| Formula | Space group | Theory | Result |
|---|---|---|---|
| BeSnAs2 | Pna21 | r²SCAN+rVV10 | mass per unit volume 5.24 g/cc; atomization energy per atom 3.61 eV per atom |
| rhombohedral dibismuth triselenide(0001) surface | - | r²SCAN+rVV10 | surface energy σ 0.1 J m-2 |